Computed values

| Formula | Symmetry | Method | Remark | Result |
|---|---|---|---|---|
| CaAgAuSi2 | I-4m2 | r2SCAN | - | single-crystal elastic constant C11 159 GPa; single-crystal elastic constant C12 43.2 GPa; single-crystal elastic constant C13 72.5 GPa; single-crystal elastic constant C33 172 GPa; single-crystal elastic constant C44 49.7 GPa; single-crystal elastic constant C66 29.7 GPa |
| AgNiCo2F8 | Cmmm, no. 65 | r2SCAN+U | elastically unstable | single-crystal elastic constant C44 25.3 GPa; single-crystal elastic constant C55 -10.7 GPa; single-crystal elastic constant C66 11.7 GPa |
| C20H20I2N8 | P-1 | r2SCAN+rVV10 | - | single-crystal elastic constant C44 11.5 GPa; single-crystal elastic constant C55 21.0 GPa; single-crystal elastic constant C66 8.9 GPa; single-crystal elastic constant C14 -10.0 GPa; single-crystal elastic constant C15 16.6 GPa; single-crystal elastic constant C16 -7.1 GPa |
| Ti3PdAu | I4mm, no. 107 | r2SCAN | - | single-crystal elastic constant C11 180 GPa; single-crystal elastic constant C12 123 GPa; single-crystal elastic constant C13 113 GPa; single-crystal elastic constant C33 202 GPa; single-crystal elastic constant C44 72.1 GPa; single-crystal elastic constant C66 72.8 GPa |
| PtAsP | P2_1/c, no. 14 | r2SCAN | - | single-crystal elastic constant C44 86.2 GPa; single-crystal elastic constant C55 67.0 GPa; single-crystal elastic constant C66 95.7 GPa; single-crystal elastic constant C15 24.8 GPa; single-crystal elastic constant C25 -8.7 GPa; single-crystal elastic constant C35 -3.4 GPa |
| Nb12IrSn3 | Pmmm, no. 47 | r2SCAN | - | single-crystal elastic constant C44 54.4 GPa; single-crystal elastic constant C55 68.4 GPa; single-crystal elastic constant C66 57.1 GPa |
| Ti6C3O2N | C2/m | r2SCAN | - | single-crystal elastic constant C11 481 GPa; single-crystal elastic constant C12 139 GPa; single-crystal elastic constant C13 136 GPa; single-crystal elastic constant C22 484 GPa; single-crystal elastic constant C23 143 GPa; single-crystal elastic constant C33 474 GPa |
| C22H44N2O4 | P-1 | r2SCAN+rVV10 | - | single-crystal elastic constant C45 8.5 GPa; single-crystal elastic constant C46 -6.9 GPa; single-crystal elastic constant C56 -2.7 GPa |
| Cr3FeP4 | Pm, no. 6 | r2SCAN | - | single-crystal elastic constant C11 247 GPa; single-crystal elastic constant C12 48.1 GPa; single-crystal elastic constant C13 66.2 GPa; single-crystal elastic constant C22 180 GPa; single-crystal elastic constant C23 66.3 GPa; single-crystal elastic constant C33 248 GPa |
| Ta5Mn4Fe | P4/mmm, no. 123 | r2SCAN | - | single-crystal elastic constant C11 468 GPa; single-crystal elastic constant C12 132 GPa; single-crystal elastic constant C13 142 GPa; single-crystal elastic constant C33 451 GPa; single-crystal elastic constant C44 96.2 GPa; single-crystal elastic constant C66 93.2 GPa |
| NiVF6 | P-1 | r2SCAN+U | - | single-crystal elastic constant C24 -25.2 GPa; single-crystal elastic constant C25 -4.3 GPa; single-crystal elastic constant C26 -1.1 GPa; single-crystal elastic constant C34 -0.9 GPa; single-crystal elastic constant C35 -0.4 GPa; single-crystal elastic constant C36 -1.1 GPa |
| La4Ni3Ge8 | Pmm2, no. 25 | r2SCAN | - | single-crystal elastic constant C11 169 GPa; single-crystal elastic constant C12 49.7 GPa; single-crystal elastic constant C13 61.1 GPa; single-crystal elastic constant C22 146 GPa; single-crystal elastic constant C23 62.3 GPa; single-crystal elastic constant C33 143 GPa |
| Na2Mo3Te3O16 | C2, no. 5 | r2SCAN | - | single-crystal elastic constant C46 4.7 GPa |
| Mg14ZnAl | Amm2, no. 38 | r2SCAN | - | single-crystal elastic constant C11 81.5 GPa; single-crystal elastic constant C12 24.2 GPa; single-crystal elastic constant C13 22.2 GPa; single-crystal elastic constant C22 71.8 GPa; single-crystal elastic constant C23 30.3 GPa; single-crystal elastic constant C33 76.0 GPa |
| YW3B4 | Pmm2, no. 25 | r2SCAN | - | single-crystal elastic constant C11 511 GPa; single-crystal elastic constant C12 122 GPa; single-crystal elastic constant C13 149 GPa; single-crystal elastic constant C22 473 GPa; single-crystal elastic constant C23 165 GPa; single-crystal elastic constant C33 283 GPa |
| lutetium hafnate (Lu2Hf2O7) | C2/m, no. 12 | r2SCAN | - | single-crystal elastic constant C44 13.5 GPa; single-crystal elastic constant C55 52.7 GPa; single-crystal elastic constant C66 45.2 GPa; single-crystal elastic constant C15 -17.4 GPa; single-crystal elastic constant C25 30.9 GPa; single-crystal elastic constant C35 2.0 GPa |